Computed values

When a (110) thin film of Au₂HfZn (roughly 9 Å in thickness, outermost Hf sites occupied by Sc) is calculated with DFT-PBEsol (remark: doubtful), the density of states within about 0.2 eV of the Fermi energy is 0.579 states/eV per atom.